Computed values

rMS-RPBEl predicts that Zr2Pt3SSe9 (Cm) has a harmonic mean of the directional hole effective masses of 1.011 m_0.

PBEsol+DMFT predicts that Sc3CoCu2Al3 (P-62m) has a calculated band gap of 0.0 eV.

vdW-DF-C09 predicts that trigonal W2Ir3Ru3 (P-3m1) has a density of states within about 0.4 eV of the Fermi energy of 0.584 states/eV per atom.

CAM-B3LYP predicts that monoclinic CrGaSe3 (P2_1/m) (spins alternating (010) planes) has a calculated direct gap Eg,dir of 4.396 eV and a maximum site-projected spin moment of 3.104 μ_B.